DFT results

With GGA-PBE, we obtain for Sc5Re2O12 (space group C2/m, monoclinic) a density of 5.92 g/cm³, an energy above competing phases of 54 meV/atom and a cohesive energy of 6.69 eV/atom.
Calculations on LaTa8N (space group P4/nmm, tetragonal) with r²SCAN yield a density of 14.01 g/cm³, a cohesive energy of 7.50 eV/atom and a states at Fermi level of 0.97 per eV per atom.
With r²SCAN+U+rVV10, we obtain for rock-salt MnO (space group Fm-3m) a density of 5.43 g/cm³ and an energy above competing phases of -107 meV/atom. Measurements on it find a density of 5.365 g/cm³ (manganosite, periclase group).
Calculations on Ac2NiMnO6 (space group C2/m) with r²SCAN+U yield a density of 9.07 g/cm³ and an energy above competing phases of -48 meV/atom.